{"compound": "monoclinic AuPd₂Pt (11-20)", "space_group": "C2/m, No. 12", "system": "6.9 Å thick layer", "method": "r²SCAN", "mean NN distance [Å]": 2.686, "film thickness (nucleus to nucleus) [Å]": 5.713, "shortest interatomic distance [Å]": 2.535}
{"compound": "orthorhombic Hg₃SeTe₂ (010)", "space_group": "Imm2, No. 44", "system": "20.3 Å thick layer", "method": "LDA", "vacuum work function [eV]": 5.09}